Calculated properties

[r2SCAN+SOC] SnCdHgSe3 [P3m1, no. 156]: electron effective mass m* = 0.16 mₑ